Computed values

Q: What does r²SCAN + SOC give for SrYb(CN2)Br2 (Cm, no. 8)?
A: The valence-band spin-splitting energy is 15 meV and the conduction band spin-splitting energy is 0.00 meV.